Task: estimate the LAK on r2SCAN geometries result for an O atom (bonded to 2 In and 2 Zn; 3.12 Å from the defect) at an O vacancy (charge 0; the missing O was bonded to 2 In and 2 Zn; nearest metals In at 1.7 Å, In at 2.0 Å, Zn at 2.1 Å, Zn at 2.5 Å and In at 3.6 Å) in amorphous InZnO_x (In/Zn = 1/1) (remark: such values missed their lab check; a learned potential made the glass).
Answer: C_Q (e²qQ/h) of ¹⁷O 1.91 MHz

Task: estimate the DFT (r2SCAN) result for an O atom (bonded to 2 Ga and 1 Zn at 1.83 to 1.97 Å) in amorphous In-Ga-Zn oxide (In:Ga:Zn = 2:3:1) (defect-free, quenched sample 8) (remark: such values missed their lab check; a learned potential made the glass).
Answer: C_Q (e²qQ/h) of ¹⁷O 5.39 MHz and asymmetry ηQ of the quadrupole coupling tensor 0.20

Task: estimate the HSE06 on r2SCAN geometries result for an O atom (bonded to 2 Ga and 1 Zn at 1.81 to 1.95 Å) in amorphous GaZnO_x (Ga/Zn = 1/1) (defect-free, melt-quenched sample 3) (remark: such values missed their lab check; a learned potential made the glass).
Answer: C_Q (e²qQ/h) of ¹⁷O 6.26 MHz

Q: What does LAK on r2SCAN geometries give for an O atom (bonded to 3 In and 1 Ga; 3.10 Å from the defect) at interstitial H (charge +1; as a hydroxyl; nearest metals Ga at 2.3 Å, In at 2.4 Å, Ga at 2.5 Å, In at 2.7 Å and Ga at 2.8 Å) in amorphous InGaO_x (In/Ga = 1/5) (remark: such values missed their lab check; a learned potential made the glass)?
A: The C_Q (e²qQ/h) of ¹⁷O is -2.15 MHz.